Within r²SCAN, cubic Li2RhIn (space group F-43m) is found to have a mass density of 6.26 g cm⁻³, a cohesive energy of 3.16 eV/atom and a DOS at E_F of 0.33 per eV per atom.